Calculated properties

According to r2SCAN, monoclinic Dy2Cr2C3 (C2/m, No. 12) has a maximum atomic-sphere spin moment excluding 4f moments of 0.76 μ_B.
According to r2SCAN, orthorhombic silica (Cmc2_1, No. 36) has a splitting of the top two valence bands of 0.00 eV.
According to r2SCAN, hexagonal GdZnIn (P6_3/mmc, No. 194) has a number of 5d electrons per gadolinium atom in filled states of 2.4, a centroid of the occupied Gd 5d PDOS (EF = 0) of -2.12 eV, a number of 4f electrons per gadolinium atom in filled states of 7.0, a centroid of the occupied Gd 4f PDOS (EF = 0) of -5.65 eV, a number of 3d electrons per zinc atom in filled states of 9.9 and a centroid of the occupied Zn 3d PDOS (EF = 0) of -7.45 eV.
At the r2SCAN level, orthorhombic SrCaCuAs2 (Cmc2_1, No. 36) shows a Vzz(Sr) of 5.66 ×10²¹ V/m², a quadrupole asymmetry parameter for strontium of 0.52, a magnitude of the Sr quadrupole coupling constant of 41.7 MHz, a highest-frequency Sr NQR line of 6.80 MHz, a Vzz(Ca) of 1.20 ×10²¹ V/m² and a quadrupole asymmetry parameter for calcium of 0.32.